DFT results

CaC2-type YC2, neutral yttrium vacancy defect, 24-atom supercell | DFT-PBEsol | density of states within about 0.4 eV of the Fermi level 0.209 states/eV per atom